clean (2 × 1) Si(001) surface, band of the bend of SiH bonded to two Cl and Si (the lower in wavenumber of 2 such; one mode per cell) at the reacting site after the step SiH2Cl2(g) → SiHCl2* + H* (at the two atoms of one dimer (bare Si and bare Si)), lateral cell size 2.4 nm²
functional: rev-vdW-DF2
remark: the product may have lower forms
harmonic wavenumber: 712 cm-1

amorphous SiO2 with 4.1 OH per nm², band of the bend of OH bonded to Si (mixed with the Si-O stretch of OH bonded to Si; motion of the slab's own bonds; the 4th highest in wavenumber of 4 such; one mode per cell) at the reacting site after the step O-H* + O-MoCl4* → (O)2MoCl3* + HCl (earlier: MoCl5 binds at O-H and loses Cl as HCl), 1.5 nm² cell
functional: DFT-PBEsol
remark: such values missed their lab check in r2SCAN+rVV10; one small patch, and a learned potential made the glass; the product may have lower forms
harmonic wavenumber: 870 cm-1